## CdZn2SSe2 (Cm)
DFT (PBEsol) results
theoretical energy gap: 1.13 eV

## zirconium silicate (ZrSiO4) (Cmmm, No. 65)
GW (G0W0 from PBE) results
theoretical energy gap: 3.21 eV
measured: ZrSiO4 (phase not stated): band gap 6.5 eV (approximate)